- uncharged 180° domain wall in an NbOI2-type monolayer of NbOClI (Cl and I on alternate bridges, with the metals paired across Cl), started within a pair of chains, two walls per 2 cells: r2SCAN+rVV10 (remark: not checked against measurements; the wall may be at a saddle, and functionals differ widely) wall energy (negative if stripes are preferred) 0.95 meV/Å, peak polar displacement between the walls as a share of the uniform layer's 0.94
- beta-silicon nitride in P6$_3$/m, #176, silver dopant on a silicon site, charge -1, spin 1, about Cs symmetry, nucleus: N with 2 Si at 1.67 to 1.68 Å and 1 Ag at 2.08 Å, 2.08 Å from the atom with the most spin: DD-PBE0 on HSE06 geometries (remark: the sign means little, as η is near 1) quadrupole coupling eQVzz/h of ¹⁴N -3.69 MHz
- amorphous indium-gallium oxide (1:2 In:Ga), O atom (neighbours Ga at 1.88 Å (which has 4 O), Ga at 2.01 Å (5 O), In at 2.16 Å (5 O), In at 2.45 Å (5 O); 1.63 Å from the defect) at an O vacancy (charge +2; the missing O was bonded to 2 In and 1 Ga; nearest metals In at 2.1 Å, Ga at 2.2 Å, In at 2.5 Å, In at 2.9 Å and In at 3.1 Å): LAK ΔSCF on r2SCAN geometries (remark: not checked against measurements; a learned potential made the glass; includes a lasting rearrangement of the glass; without the cell's charged background, about 0.2 eV higher per unit of positive charge) core-level O 1s binding-energy shift (relative to its element's mean in the defect-free film) 0.54 eV
- aqueous-phase rupture of the Si–O linkage by the HF$_2$⁻ ion in hafnium silicate modeled as the cluster SiF$_3$-OHf(OH)$_3$, 3 additional explicit water molecules, 1 M etchant, associative mechanism: ωB97M-V/SMD//B3LYP-D4 (remark: this method missed its lab check; the metal has fewer neighbors than in many solids, so may react far more easily than its film; the metal may hold too few waters; forms with a further bridge, which can be much lower, were left out) gas-phase electronic part of the Gibbs energy barrier at 25 °C 18.5 kJ/mol, continuum solvation part of the Gibbs energy barrier at 25 °C 51.3 kJ/mol, zero-point part of the Gibbs energy barrier at 25 °C -8.0 kJ/mol, thermal enthalpy part of the Gibbs energy barrier at 25 °C 2.6 kJ/mol, entropic (-TΔS) part of the Gibbs energy barrier at 25 °C -8.6 kJ/mol
- Pca2₁ Hf$_{0.5}$Zr$_{0.5}$O$_2$ with an uncompensated oxygen-vacancy concentration of 3.12% of the O sublattice, (111) film, 0% biaxial strain, Hf$_{16}$Zr$_{16}$O$_{62}$ SQS cell, homogeneous polarization switching via the tetragonal phase: HSE06 on r2SCAN+rVV10 geometries (remark: not checked against measurements) switching barrier 61.3 meV per formula unit
- the aqueous cleavage of the Si-N bond of SiF3-N(SiH3)2 (a cluster model of silicon nitride) by F⁻, 4 further explicit waters, etchant at 1 mol/L, associative path: r2SCAN-D4/SMD//B3LYP-D4 (remark: this method missed its lab check; ωB97M-V's Si-N barriers are far below those from measured etch rates) Gibbs energy barrier at 25 °C (largest rise from the reactants or any minimum reached first) 39.0 kJ/mol, log10 of the Eyring rate per bond in s⁻¹ (25 °C, 1 mol/L of etchant) 6.0
- ZrO$_2$ (zirconia) in P4$_2$/nmc, #137, cleavage fracture on (001) planes, tetragonal structure, reconstructed O-terminated surfaces on both sides in a 3.60 × 7.20 Å cell, cut between planes spaced 0.56 Å: HSE06 on r2SCAN geometries (remark: not checked against measurements) relaxed work of separation (both faces together, for the lowest structure found in r2SCAN) 2.46 J/m²
- near-interface Si vacancy in Si$_3$N$_4$/Si(111), d = 1.7 Å into Si from interface 1, 4 bonded Si neighbours: TASK (remark: one site in one model; a metastable level in HSE06; the same calculation in HSE06 missed its lab check) transition level above valence band of Si (-1/-2) 0.99 eV
- transition state of the gas-phase protolysis Al(N(CH3)2)3 + N2H4 → Al(N(CH3)2)2(NH2NH) + HN(CH3)2, singlet reaction channel: ωB97X-D3(BJ) magnitude of the imaginary frequency 1394 cm-1, total Hirshfeld charge on the first reactant's atoms -0.06 e
- Hf(NEtMe)4 adsorbed on Si(111), with one Cl on each top Si atom, coverage 0.65 per nm², intact: rev-vdW-DF2//r2SCAN+rVV10 (remark: not checked against measurements; the gap nearly closes, so it's sensitive to the cell and method) adsorption energy (negative if bound) -0.63 eV
- reaction Ni(acac)* → Ni(CH3C(O)CHC(CH2)O)* + H* on Al-terminated Ni2Al3(10-11), acac: acetylacetonate: RPBE//rev-vdW-DF2 (remark: this method puts whole depositions too far uphill) reaction energy (each species adsorbed separately) 0.27 eV
- the aqueous cleavage of the Al-O bond of Al(OH)F(H2O)-OAl(OH)2(H2O) (a cluster model of Al2O3) by H3PO4, 3 further explicit waters, etchant at 1 mol/L, a path on which the metal first binds the new group: ωB97M-V/C-PCM//B3LYP-D4 (remark: this method missed its lab check; includes the metal's uptake of water; the metal may hold too few waters; forms with a further bridge, which can be much lower, were left out) Gibbs energy of the reactant complex relative to the separated reactants (25 °C) -74.1 kJ/mol, Gibbs energy of the first transition state relative to the separated reactants (Al-O forms, 25 °C) -33.9 kJ/mol, Gibbs energy of the intermediate relative to the separated reactants (with the bond whole and a new group other than water on the metal, 25 °C) -104.2 kJ/mol, Gibbs energy of the second transition state relative to the separated reactants (Al-O breaks, 25 °C) -32.8 kJ/mol, Gibbs energy of the product complex relative to the separated reactants (25 °C) -87.4 kJ/mol